crystal	space group	case	experimental value	theory	result
Cu3Au-type VPt3	-	+1% [111] uniaxial strain	unstrained VPt3 (phase not stated): ordered moment 1 μB (for V, 1.7 K, atomically ordered)	DFT (PBEsol)	density of states within about 0.2 eV of the Fermi level 1.077 states/eV per atom; spin polarisation near the Fermi level 74.05 %; largest spin moment on one atom 1.433 μB; energy relative to the unstrained cell 1.743 meV/atom; uniaxial stress, positive in tension 3.794 GPa
Ge3SSe5	P3m1	-	-	rVV10	density of states within about 0.2 eV of the Fermi level 0.342 states/eV per atom; shear modulus (Hill average) 15.17 GPa; Young's modulus (Hill average) 40.03 GPa; elastic constant C11 97.97 GPa; elastic constant C12 42.08 GPa; elastic constant C13 22.15 GPa
MnCo4Ga3	R-3m	-	-	DFT (PBEsol)	density of states within about 0.2 eV of the Fermi level 0.530 states/eV per atom; spin polarisation near the Fermi level 51.75 %; largest spin moment on one atom 2.908 μB
GaAl2P3	Immm	at the lattice parameters of GaAl2As3	-	SG4	density of states within about 0.2 eV of the Fermi level 0.494 states/eV per atom
SiC	Amm2	-	-	MS1	density of states within about 0.2 eV of the Fermi level 0.153 states/eV per atom
LaY2Ga	P4/mmm	-	-	TASK	density of states within about 0.2 eV of the Fermi level 0.798 states/eV per atom; mean Fermi velocity 3.665 10⁵ m/s
Au2AgNiIn2	C2	(010)-plane biaxial strain: +3%, cell clamped out of plane	-	DFT (PBEsol)	density of states within about 0.2 eV of the Fermi level 0.463 states/eV per atom; energy relative to the unstrained cell 21.32 meV/atom; mean in-plane stress, positive in tension 5.854 GPa
ZrMoN	P4/nmm	+1% [110] uniaxial strain	-	HSE06 hybrid DFT	density of states within about 0.2 eV of the Fermi level 0.336 states/eV per atom
Co2Si	Fm-3m	-2% biaxial strain in the (001) plane	-	r2SCAN+rVV10	density of states within about 0.2 eV of the Fermi level 1.178 states/eV per atom; mean Fermi velocity 3.323 10⁵ m/s; spin polarisation near the Fermi level -55.35 %; largest spin moment on one atom 0.447 μB; energy relative to the unstrained cell 8.372 meV/atom; mean in-plane stress, positive in tension -5.976 GPa
LaAg3In2	Cmmm	-	-	r2SCAN meta-GGA	density of states within about 0.2 eV of the Fermi level 0.414 states/eV per atom; Drude plasma energy (mean over directions) 5.074 eV; resistivity times mean free path, ρλ (mean over directions) 14.70 10⁻¹⁶ Ω m²
Hf2ZrS4Te2	P3m1	at 4 GPa	-	rVV10	density of states within about 0.2 eV of the Fermi level 0.278 states/eV per atom
Ni3In	P63/mmc	-2.4% uniaxial strain along [1-100], other dimensions held	-	HISS	density of states within about 0.2 eV of the Fermi level 0.263 states/eV per atom; spin polarisation near the Fermi level -11.39 %; largest spin moment on one atom 0.947 μB
CaTiNbIr2	I-4m2	-	-	revTPSS	density of states within about 0.2 eV of the Fermi level 0.610 states/eV per atom
BeAg2PbO4	I-4	-	-	r2SCAN meta-GGA	density of states within about 0.2 eV of the Fermi level 0.406 states/eV per atom
Rh2ZnAl	P4/mmm	-	-	HSE12s	density of states within about 0.2 eV of the Fermi level 0.210 states/eV per atom; mean Fermi velocity 9.450 10⁵ m/s
LiCaRuGa3	R3m	+1.5% biaxial strain in the (0001) plane, other dimensions held	-	DFT-LDA	density of states within about 0.2 eV of the Fermi level 0.645 states/eV per atom
HfCo3Al2	P4/mmm	-	-	mBEEF	density of states within about 0.2 eV of the Fermi level 0.492 states/eV per atom
BaSrMgIn	F-43m	-	-	vdW-DF-cx	density of states within about 0.2 eV of the Fermi level 0.859 states/eV per atom; mean Fermi velocity 3.769 10⁵ m/s
1T-PtSe2	P-3m1	+1.5% shear strain between [11-20] and [0001]	-	LDA (VWN)+SOC	density of states within about 0.2 eV of the Fermi level 0.245 states/eV per atom; mean Fermi velocity 3.666 10⁵ m/s
Mg4AlSn	P4/mmm	-	-	DFT (PBEsol)	density of states within about 0.2 eV of the Fermi level 0.345 states/eV per atom; shear modulus (Hill average) 23.40 GPa; Young's modulus (Hill average) 59.17 GPa; elastic constant C11 70.75 GPa; elastic constant C12 23.38 GPa; elastic constant C13 30.51 GPa
Ba2CuO3	Immm	-1% [001] uniaxial strain	-	DFT (PBEsol)	density of states within about 0.2 eV of the Fermi level 0.114 states/eV per atom; energy relative to the unstrained cell 0.703 meV/atom; uniaxial stress, positive in tension -1.382 GPa
NiPt2Zn	P4/mmm	on the lattice of NiCu2Zn	-	LAK	density of states within about 0.2 eV of the Fermi level 0.523 states/eV per atom; spin polarisation near the Fermi level -26.50 %; largest spin moment on one atom 0.688 μB
Ti6Zn2C	P-62m	-	-	DFT (PBEsol)	density of states within about 0.2 eV of the Fermi level 1.284 states/eV per atom; shear modulus (Hill average) 67.58 GPa; Young's modulus (Hill average) 174.7 GPa; elastic constant C11 229.2 GPa; elastic constant C12 92.70 GPa; elastic constant C13 92.43 GPa
Mg2Sc2Cu3Zn	P-4m2	at the lattice parameters of Mg2Sc2Au3Zn	-	r2SCAN meta-GGA	density of states within about 0.2 eV of the Fermi level 0.640 states/eV per atom